Computed values

According to rev-vdW-DF2, a N_S center (site 4 of 4) in TaWS₄ (space group P3̄m1, No. 164) (1 in 24) has an energy of substitution of 1.28 eV.
At the PW91 level, Sn substituting for Al (next to 8 Al and 4 Mo) in NbMoAl6 (space group P4/mmm) (1 in 24) (remark: doubtful: it includes the strain energy of another functional's geometry) shows an energy of substitution of 1.54 eV.